the reaction Mo((CH3)3CN)2Cl2* → Mo((CH3)3CN)2Cl* + Cl* on Mo(110) precovered with 14.3 Al per nm², 1.75 nm² cell by rev-vdW-DF2 => stretched Mo-Cl bond length in the TS geometry (bond breaking) 3.00 angstrom, TS imaginary mode frequency with a frozen slab (absolute value) 32 cm^-1, Q$_{ads}$^TS (Bader, net) -2.52 e, zero-point energy contribution to the forward activation barrier -0.01 eV
AlN in the flat-layer P6_3/mmc-type hexagonal structure (planarity imposed), with Ca on 16.7% and Ti on 16.7% of cation sites, 0% biaxial strain relative to the wurtzite phase's (0001) plane, one Al$_{32}$Ca$_{8}$Ti$_{8}$N$_{48}$ SQS cell by r²SCAN (remark: not checked against measurements) => total energy relative to the wurtzite-structure film 343.6 meV per formula unit